Computed values

Calculations on a V_O^{0} center in monoclinic Ga2Si2O7 in #14 with DFT-r2SCAN yield a change of the net moment by a vacancy of 0.00 μB.
Calculations on the (111) surface of Ca7V3N9 in P21/m with DFT-r2SCAN yield a surface energy of 0.98 J/m2.